First-principles data

Within HSE06 hybrid DFT, a neutral Rh self-interstitial in potassium nickel rhodium chloride (KNiRhCl6) in P312 (27 atoms per supercell) is found to have a calculated largest energy gap near the Fermi level of 1.656 eV, a calculated E_LUMO − E_HOMO of 1.656 eV, a total spin moment ms of the cell of 7 Bohr magnetons and a highest spin moment of any atom of 1.666 Bohr magnetons.